{"formula": "KMnF₄", "sg": "P2₁/c", "xc": "PBEsol", "computed electronic band gap [eV]": 1.2}
{"formula": "RbMgAuTe₂", "sg": "Cmme", "xc": "PBEsol", "ΔHf [eV/atom]": -0.7}